{"compound": "a Ga dangling bond (backed by two As and one O) with added NH2 near the interface of Al2O3 on cation-terminated In0.5Ga0.5As(001)", "system": "0.3 Å into the In0.5Ga0.5As from interface 2, the lower cation-terminated (001) face of In0.5Ga0.5As against Al2O3", "method": "HISS", "remark": "one site in one model; the site was built around H, so may be tight; a lower structure may be missing; the passivant also bonds to other atoms; not checked against measurements", "passivation reaction energy (negative = exothermic) with N2 and H2 molecules as reservoirs, EF at mid-gap of In0.5Ga0.5As [eV]": -1.19, "reaction energy for defect + NH3 → passivated defect + 1/2 H2 (negative if exothermic), Fermi level at midgap of In0.5Ga0.5As [eV]": 0.03}
{"compound": "O-vacancy defect with NH added, near the a-SiO2/a-InGaZnO4 heterointerface", "system": "1.3 Å deep in a-InGaZnO4, measured from interface 1", "method": "HSE06", "remark": "one site in one model; a lower structure may be missing; the passivant doesn't stay bonded at the defect; the defect moves or rebonds away from this site; an unsure charge correction; not checked against measurements", "passivation energy relative to N2 and H2 molecular reservoirs (negative = exothermic), EF at midgap of amorphous InGaZnO4 [eV]": 0.82, "passivation reaction energy (negative if exothermic) from NH3, releasing H2, Fermi level at mid-gap of amorphous InGaZnO4 [eV]": 1.94}